Computed values

Calculations on orthorhombic Ba1 O2 in Pnma (at 4.5 GPa) with PBE (remark: doubtful) yield a conduction-band effective mass of 2.10 mₑ.

Calculations on monoclinic Al1 Ga3 In2 N6 in Cm (+0.5% uniaxial strain along [100]) with WC yield a conduction-band effective mass of 0.12 mₑ.

With LDA, we obtain for Ba2SnTiO6 in P4/mmm (-3% biaxial strain in the (001) plane) (remark: doubtful) a conduction-band effective mass of 0.62 mₑ.

With rev-vdW-DF2, we obtain for CsPbFBr2 in P4/mmm (-2.25% uniaxial strain along [110]) a conduction-band effective mass of 0.26 mₑ.

Calculations on ZrSiC2 in P63mc (-2% biaxial strain in the (0001) plane) with revPBE yield a conduction-band effective mass of 0.46 mₑ.

Calculations on K4BePAs in R3m with RPBE+D3 yield a conduction-band effective mass of 0.30 mₑ.

With r2SCAN, we obtain for Rb2Co3S4 in Fmmm a conduction-band effective mass of 1.10 mₑ.

With rev-vdW-DF2, we obtain for ZrGe4SiN8 in C2/m a conduction-band effective mass of 0.17 mₑ.

With mBJ, we obtain for monoclinic ordered Mg0.5Zn0.5O in Cm a conduction-band effective mass of 0.41 mₑ.

With PBEsol, we obtain for NaSbTe2 in R-3m (+3.6% uniaxial strain along [0001], other dimensions held) a conduction-band effective mass of 0.13 mₑ.

Calculations on trigonal In1 N3 Y2 in P-3m1 with r2SCAN yield a conduction-band effective mass of 0.44 mₑ.

With PBE, we obtain for rhombohedral ordered Ga0.2Al0.8Sb in R3m (+1.5% biaxial strain in the (0001) plane) (remark: doubtful: the gap is so narrow that the bands may be inverted) a conduction-band effective mass of 0.04 mₑ.

With PBE, we obtain for Lu2CdSe4 in Fd-3m (+0.5% biaxial strain in the (110) plane) a conduction-band effective mass of 0.13 mₑ.

With MS2, we obtain for Cs2Sn2Cl3Br3 in Pmm2 (+1.2% biaxial strain in the (001) plane) a conduction-band effective mass of 0.24 mₑ.

With optB88-vdW, we obtain for monoclinic ordered ScTa0.5Nb0.5O4 in P2 (+6.75% shear strain between [010] and [100]) a conduction-band effective mass of 2.23 mₑ.

Calculations on a freestanding sheet of Pt1 S2 Se2 Sn1 with PBEsol yield a conduction-band effective mass of 0.46 mₑ.

With PBE+D3(BJ), we obtain for triclinic ordered BeI1.25Br0.75 in P1 (at 1 GPa) (remark: doubtful) a conduction-band effective mass of 0.49 mₑ.

With PBEsol, we obtain for rhombohedral Ba1 Fe2 O6 Ti1 in R3 (remark: doubtful) a conduction-band effective mass of 5.10 mₑ.

Calculations on tetragonal Al1 Nb1 O4 in I4_1/a with r2SCAN yield a conduction-band effective mass of 1.91 mₑ.

Calculations on monoclinic Au3 Rb1 S2 in C2/m with r2SCAN yield a conduction-band effective mass of 0.36 mₑ.

Calculations on a sheet of Sn3GeS8 with r2SCAN yield a conduction-band effective mass of 0.39 mₑ.

Calculations on trigonal Cd1 Pb2 S3 in P-3m1 with LDA yield a conduction-band effective mass of 0.23 mₑ.

With WC, we obtain for trigonal Cd4 Mg2 S3 Se3 in P3m1 (at 2 GPa) a conduction-band effective mass of 0.13 mₑ.

With PBE, we obtain for rhombohedral Cd1 Cl2 in R-3m a conduction-band effective mass of 0.37 mₑ.